First-principles data

sodium chloride (NaCl), (110)-oriented surface, 8.1 Å film by MS2 => ionisation energy 6.59 eV [experimental value: NaCl (Fm-3m): ionisation energy 9 eV]
Si7Ge (P-43m) by DFT (PBEsol) => compression modulus 91 GPa
rhombohedral indium aluminum oxide (InAlO$_{3}$) (R32) by DFT (PBEsol) => volume 10.6 Å3/atom
Li2CrO4 (Cmcm), V substituting for Cr, 25% V by PBEsol+U => total magnetic moment per cell 0.998 Bohr magnetons, max. atomic spin moment m$_{s}$ 0.279 Bohr magnetons
Sn$_{3}$SSe$_{5}$, Bi dopant on a Se site (site 4 of 5) in a sheet, 1 in 15 by HSE06 hybrid DFT (remark: doubtful) => ionisation energy 5.46 eV
InLiRbCsCl6 (No. 216), Ge_{In}, substituted fraction x = 1/4 by DFT (PBEsol) => max. atomic spin moment m$_{s}$ 0.271 Bohr magnetons
rhombohedral ordered In$_{0.4}$Ga$_{0.2}$Al$_{0.4}$P (R3m) by DFT (PBE) (remark: without LO-TO splitting) => highest Γ-point phonon frequency 437 cm⁻¹
InBPSb (R3m), neutral P vacancy, 28-atom cell, from the pure elements by PET-OMat-S (machine-learned potential) => defect formation enthalpy ΔH$_{f}$ 1.66 eV
tetragonal V-Ru-Fe compound V$_{2}$RuFe (110) surface (P4/mmm), 6.2 Å film by SevenNet-l3i5 (machine-learned potential) => γ$_{surf}$ 2.09 J/m2
triclinic ordered Ga$_{0.2}$Al$_{0.8}$As$_{0.2}$Sb$_{0.8}$ (P1) by DFT (PBE) (remark: doubtful: it relaxed to a cell whose proportions differ from the given one's by over 8%; without LO-TO splitting) => highest Γ-point phonon frequency 327 cm⁻¹
tetragonal ordered KTa$_{0.5}$Nb$_{0.5}$O$_{3}$ (I4mm) by r2SCAN meta-GGA (remark: doubtful: the cell and its end members may not have kept one structure) => mixing energy relative to KNbO$_{3}$ and KTaO$_{3}$ in the P4mm structure 2.323 meV per atom
In3Ga4AlSe8 (P3m1) by PBE+D3(BJ) => formation energy per atom -0.52 eV/atom
monoclinic ordered Ta$_{0.5}$Nb$_{0.5}$P (Cm) by r2SCAN meta-GGA => formation energy per atom -1.06 eV/atom
trigonal indium gallium nitride (InGa$_{5}$N$_{6}$) (P3m1) by DFT (PBE) => unit cell dimension a 3.274 Å, length of lattice vector c 16.08 Å
tetragonal sodium iron arsenide (NaFeAs) (P4/nmm), neutral H at an interstitial site, 24-atom cell, from the pure elements by DFT-LDA => defect formation enthalpy ΔH$_{f}$ 0.15 eV
monoclinic Pt$_{3}$SSe$_{5}$ (Cm), ultrathin sheet, 2 layers by PBE+D3(BJ) (remark: doubtful) => ionisation energy 4.75 eV
tetragonal ordered HfGe$_{0.5}$Si$_{0.5}$O$_{4}$ (I-4), neutral Hf vacancy (site 2 of 2), 24-atom cell, from the pure elements by PET-OMat-S (machine-learned potential) => defect formation enthalpy ΔH$_{f}$ 16.83 eV
monoclinic ordered Sb$_{2}$S$_{0.5}$Se$_{1.5}$Te (Cm), ultrathin sheet, 2 layers by DFT-LDA (remark: doubtful: the gap is so narrow that the bands may be inverted) => effective mass of electrons 0.11 m0
L10 FePd (110) surface, 3.8 Å film by DFT (PBEsol) => average nearest-neighbor distance 2.502 Å, extent of the slab's atomic coordinates along the surface normal 1.911 Å, shortest nearest-neighbor distance 2.457 Å
ε-Fe (0001) surface, 15.4 Å film by DFT-LDA (remark: doubtful: it includes the strain energy of another functional's geometry) => γ$_{surf}$ 3.56 J/m2 [experimental value: Fe (δ, Im-3m): mean surface energy 2.22 J/m² (high temperature, printed temperature unit doubtful)]
rhombohedral ordered PbS$_{0.5}$Te$_{0.5}$ (11-20) surface (R-3m), 6.7 Å film by DFT-LDA => calculated band gap 0.00 eV
IrRh5, (100) film, about 13 Å thick ({111} on the underlying cubic axes) by DFT (PBE) => electron work function 5.09 eV
ZnInAlO4 (R3m) by r2SCAN+D3(BJ) => volume 11.1 Å3/atom
orthorhombic tin hafnium oxide (SnHfO$_{4}$) (Cmmm), (100)-oriented surface, 6.8 Å film by HSE06@PBE => electron affinity χ 5.48 eV
tetragonal yttrium cobalt germanide (YCo$_{2}$Ge$_{2}$) (I4/mmm) by DFT (PBEsol) => N(E) within ~0.2 eV of E$_{F}$ 0.629 states/eV per atom
ScTaO4 (I41/a) by MACE-MPA-0 (machine-learned potential) => formation energy per atom -3.29 eV/atom
Hf2Al3 (Fdd2), (100) surface, 7.1 Å film by r2SCAN meta-GGA => electron work function 3.96 eV
tetragonal Hf$_{4}$CN$_{3}$ (I4/mmm), neutral N vacancy (site 1 of 2), 32-atom cell by DFT (PBEsol) => N(E) within ~0.4 eV of E$_{F}$ 0.283 states/eV per atom
wurtzite AlAs, neutral Al vacancy, 36-atom cell by r2SCAN meta-GGA => mean radial displacement of the defect's first coordination shell (positive outward) -0.045 Å, maximum host-atom displacement 0.070 Å
K2PbSiTe4 (C2/m), (010) surface, 10.5 Å film by WC => N(E) within ~0.2 eV of E$_{F}$ 0.354 states/eV per atom
ordered In$_{0.5}$Ga$_{0.5}$Se$_{0.75}$Te$_{0.25}$, As dopant on a Se site (site 3 of 3) in a sheet, 16.7% As by DFT (PBEsol) (remark: doubtful) => avg. dopant–NN distance (3 neighbors) 2.489 Å, relative variation of the area per atom 1.140 %
HfZrO4 (P21/c), (001) surface, 10.8 Å film by DFT (PBE) => γ$_{surf}$ 1.28 J/m2